First-principles data

GGA-PBEsol gives the In-Sn-Bi compound In2SnBi2 in C2/m, #12 (-0.5% equibiaxial strain in (100)) a lowest optical phonon at the zone centre (negative if imaginary) of 21.11 cm⁻¹.
r²SCAN gives the Y-Ag-Zn-Al compound YAgZnAl2 in I4mm, #107 (with the lattice vectors of YCuZnAl2) a lowest optical phonon at the zone centre (negative if imaginary) of 106.6 cm⁻¹.
PET-OMat-S (machine-learned potential) predicts that MgLi2SiTe4 in I-42m, #121 has a lowest optical phonon at the zone centre (negative if imaginary) of 50.55 cm⁻¹.
r²SCAN predicts that PtN2 in Pa-3 has a lowest optical phonon at the zone centre (negative if imaginary) of 179.4 cm⁻¹, a mean electronic relative permittivity of 17.78, a long-wavelength refractive index (mean over directions) of 4.216 and a birefringence (extraordinary less ordinary index) of 0.000.